{"formula": "amorphous phase of In-Ga-Zn-O with 1:2:1 cation stoichiometry", "case": "O atom (neighbours Ga at 1.83 Å (which has 4 O), Ga at 1.90 Å (3 O), In at 2.22 Å (6 O); 3.27 Å from the defect) at an O vacancy holding one H (charge 0; as H on metal; the missing O was bonded to 1 In, 1 Ga and 1 Zn; nearest metals Ga at 1.8 Å, Zn at 2.2 Å, In at 2.5 Å, Zn at 3.2 Å and Ga at 3.2 Å)", "xc": "r2SCAN", "remark": "a learned potential made the glass; this form is never the stable one in HSE06", "l = 0 component of the spin population in the atom's PAW augmentation sphere [electrons]": 0.010, "p contribution to the atom's net spin in its projector augmented-wave (PAW) sphere [electrons]": 0.052}